First-principles data

clean InAs(001) β2(2×4), reaction CBr4(g) → CBr3* + Br* (dissociative adsorption; CBr3 goes to the As atom and Br to the In atom) at a threefold atom at the trench's edge and the dimer atom that it bears (bare In and bare As), 2.96 nm² simulation cell by r²SCAN+rVV10 → C-As bond length of the newly formed bond in the product 2.00 Å, Br-In bond length of the newly formed bond in the product 2.53 Å